[r2SCAN] Cu2AgAu8 (Cmmm): interband part of Im ε(ω) at a photon energy of 0.5 eV = 133, interband part of Im ε(ω) at a photon energy of 0.75 eV = 57, interband part of Im ε(ω) at a photon energy of 1 eV = 28, interband part of Im ε(ω) at a photon energy of 1.25 eV = 15, interband part of Im ε(ω) at a photon energy of 1.5 eV = 10, interband part of Im ε(ω) at a photon energy of 2 eV = 6.9
[r2SCAN+rVV10] C12H20N12Na2NiO18 (P-1): electron effective mass along a = 17 m₀
[r2SCAN] B2 LuIr (Pm-3m): number of electrons in occupied 5d states per Lu atom = 2.2, occupied Lu 5d band center relative to the Fermi level = -3.21 eV, number of electrons in occupied 4f states per Lu atom = 14, occupied Lu 4f band center relative to the Fermi level = -4.37 eV, number of electrons in occupied 5d states per Ir atom = 8.0, occupied Ir 5d band center relative to the Fermi level = -2.88 eV
[r2SCAN] HoIrGe2 (Immm): DOS(EF) = 0.28 per eV per atom